Calculated properties

orthorhombic Mo2WCoSi8 (Immm); MACE-MPA-0 (machine-learned potential) (remark: doubtful: the cell and its end members may not have kept one structure); mixing energy relative to WMoSi4 and CoMoSi4 in the Cmmm structure: 9.191 meV/atom